Simulation summary

compound & symmetry & case & method & remark & result & expt. \\
\hline
Cs5RbCl6 & P-3m1 & - & r2SCAN & doubtful: it includes the strain energy of another functional's geometry & formation energy from the elements -2.24 eV atom⁻¹ & - \\
Ba2HfS4 & I4/mmm & La_Ba defect, 10% La & PBE & doubtful & total spin magnetic moment of the cell 0.084 μB; largest on-site spin moment 0.009 μB & - \\
In5P4As & I-4m2 & - & PBE & - & formation energy from the elements -0.23 eV atom⁻¹ & - \\
BP & - & S substituting for P in a sheet, 1 in 16 & LDA & - & workfunction 4.39 eV & - \\
CuTaO3 & Cmcm & neutral O vacancy (3-fold site), 30-atom cell & PBE & - & avg. 1NN radial relaxation around the defect (+ outward, − inward) -0.744 Å; maximum host-atom displacement Δr_max 1.536 Å & - \\
LaAl2Pb2 & P-3m1 & - & PBE & - & cell volume per atom 29.0 Å³ per atom & - \\
CoFe & - & (110) film, about 10 Å thick, with Ga for the outermost Fe & r2SCAN & - & DOS near EF (about ±0.2 eV) 0.341 states/eV per atom; degree of spin polarisation around EF 1.87 %; largest on-site spin moment 3.041 μB & - \\
GeSe2 & - & two-dimensional crystal & PBEsol & - & ionization potential (IP) 4.94 eV & - \\
anatase-type ZrO2 & - & - & PBE & - & formation energy from the elements -3.45 eV atom⁻¹ & ZrO2 (monoclinic, P21/c): formation enthalpy -1080 kJ/mol, or -3.73 eV/atom (298 K) \\
wurtzite BN & - & C_N defect, 1 in 18 & PET-OMat-S+D3(BJ) (machine-learned potential) & - & substitution energy 4.36 eV & - \\
Ni6CuAgAl8 & Cmmm & - & PBEsol & - & ρ_calc 6.205 g/cc; mean nearest-neighbour (NN) spacing 2.496 Å; lattice parameter a 5.893 Å; lattice parameter b 11.60 Å; lattice parameter c 5.790 Å; average distance from Ag to its 14 nearest neighbors 2.742 Å & - \\
Bi3SbSe6 & - & two-dimensional crystal & PBE & doubtful & ionization potential (IP) 5.72 eV & - \\
IrNiGe2 & Pmn21 & - & PW91 & doubtful: it includes the strain energy of another functional's geometry & formation energy from the elements -0.24 eV atom⁻¹ & - \\
PbSnSeTe (11-20) & R3m & 4.4 Å film & r2SCAN & - & mean nearest-neighbour (NN) spacing 2.827 Å; film thickness measured between the outermost atomic centers 2.110 Å; shortest interatomic distance d_min 2.746 Å & - \\
InGaZnO4 & R3m & Mg_Zn defect, 1 in 7 & PBE & - & substitution energy -2.57 eV & - \\
ScGaIn2O6 & R3 & - & SevenNet-0 (machine-learned potential) & - & compression modulus 123 GPa & - \\
tetragonal BrIKRb & P4/mmm, No. 123 & neutral Rb-on-K antisite, 32-atom supercell, referenced to the pure elements & PBE & - & defect formation energy -0.02 eV & - \\
half-Heusler NiMnSb & F-43m & Au_Ni defect, 1 in 8 & PBE & - & lattice parameter a 5.980 Å; average bond length at the dopant site (8 nearest neighbors) 2.717 Å; atomic volume change ΔΩ/Ω0 3.650 % & - \\
TiNbB2 (0 1 0) & Amm2 & 6.6 Å film & PBE & - & mean nearest-neighbour (NN) spacing 2.036 Å; film thickness measured between the outermost atomic centers 4.829 Å; shortest interatomic distance d_min 1.747 Å & - \\
Ga3Al2As2Sb3 & Cm & neutral As vacancy, 30-atom cell, from the pure elements & PBEsol & - & defect formation energy 2.81 eV & - \\
ScGaN2 & Pmn21 & - & PBEsol & - & formation energy from the elements -1.15 eV atom⁻¹ & - \\
As2Sb2SeTe5 & Cm & I substituting for Te (site 3 of 5), 1 in 15 & LDA & - & calculated widest band gap in the vicinity of the Fermi level 0.364 eV; calculated HOMO-LUMO gap 0.000 eV & - \\
Pd2SnGe & Pmn21 & - & SevenNet-0 (machine-learned potential) & - & formation energy from the elements -0.49 eV atom⁻¹ & - \\
In3GaS4 & P3m1 & - & LDA & - & formation energy from the elements -0.62 eV atom⁻¹ & - \\
HfZrO4 & P21 & neutral Zr_Hf defect, 24-atom cell, from the pure elements & PET-OMat-S (machine-learned potential) & - & defect formation energy 0.32 eV & - \\
YPtSb (1 1 0) & F-43m & 13.8 Å film & r2SCAN & - & workfunction 3.59 eV & - \\
ZnWO4 & P2/c & (001) surface, 12.3 Å film & r2SCAN & - & ionization potential (IP) 8.04 eV & - \\
2H-ScCuO2 & P63/mmc & (11-20) surface, 4.8 Å film & r2SCAN & - & electron affinity (EA) 1.89 eV & - \\
Ge3SiO8 & C2/m & - & WC & - & cell volume per atom 9.2 Å³ per atom & - \\
LaCu2Sn2 & P4/nmm & Sb_Sn defect (5-fold site), 25% Sb & PBE & - & DOS near EF (about ±0.4 eV) 0.312 states/eV per atom & - \\
SiSn & P3m1 & neutral Si_Sn defect (next to 4 Sn), 24-atom cell, Si-rich & PBE & doubtful: it includes the strain energy of another functional's geometry & defect formation energy 0.10 eV & - \\
MgCuCr4Se8 & F-43m & - & PET-OMat-S (machine-learned potential) & - & formation energy from the elements -0.60 eV atom⁻¹ & - \\